{"compound": "adatom-reconstructed clean Si(111)-2×2", "system": "reaction Si3H8(g) → Si3H7* + H* (dissociative adsorption; Si3H7 goes to the Si rest atom and H to the Si adatom) at an adatom and the nearest rest atom (bare Si and bare Si), surface supercell of 1.54 nm²", "method": "transition-state theory on r2SCAN+rVV10", "remark": "this method missed its lab check on barriers; a lower path may exist", "log10 of the rate constant of crossing the barrier in s⁻¹ (from the adsorbed state, 800 °C)": 9.1, "log10 of the rate constant of crossing the barrier in s⁻¹ (from the adsorbed state, 1000 °C)": 9.5}
{"compound": "CaF2(111)", "system": "ligand transfer F* + Sn(acac)2 → acac* + SnF(acac), which hands acac to a top Ca atom (originally bonded to 7 F), cell area 1.52 nm²", "method": "transition-state theory on HSE06-D3(BJ)//r2SCAN+rVV10", "remark": "r2SCAN+rVV10 missed its lab check on barriers; a higher saddle may lie on the way; a lower path may exist; the products lie above the transition state", "log10 of the rate constant of crossing the barrier in s⁻¹ (from the adsorbed state, 150 °C)": 3.5, "log10 of the rate constant of crossing the barrier in s⁻¹ (from the adsorbed state, 250 °C)": 5.2, "log10 of the rate constant of crossing the barrier in s⁻¹ (from the adsorbed state, 350 °C)": 6.3}
{"compound": "Ge(100)-(2×1), with one Cl on each dimer atom", "system": "etch step (*Ge)GeCl3 + Br(g) → *Ge• + GeBrCl3(g) (Br• breaking the last Ge-Ge back bond; once the site has reacted with 2 Cl2), 1.28 nm² cell", "method": "transition-state theory on r2SCAN+rVV10", "remark": "this method missed its lab check on barriers; includes the strain of a crowded layer; semilocal DFT tends to lower or remove radicals' barriers", "log10 of the rate constant of crossing the barrier in s⁻¹ (from the adsorbed state, 25 °C)": 4.8, "log10 of the rate constant of crossing the barrier in s⁻¹ (from the adsorbed state, 250 °C)": 8.1, "log10 of the rate constant of crossing the barrier in s⁻¹ (from the adsorbed state, 600 °C)": 9.9}
{"compound": "clean α-quartz SiO2(0001) terminated with Si–O–Si bridges", "system": "reaction ZrCl4 → ZrCl3* + Cl* (dissociative adsorption), simulation cell of area 1.44 nm²", "method": "transition-state theory on HSE06-D3(BJ)//r2SCAN+rVV10", "remark": "r2SCAN+rVV10 missed its lab check on barriers; may be largely strain", "log10 of the rate constant of crossing the barrier in s⁻¹ (from the adsorbed state, 300 °C)": -22.3, "log10 of the rate constant of crossing the barrier in s⁻¹ (from the adsorbed state, 400 °C)": -17.2}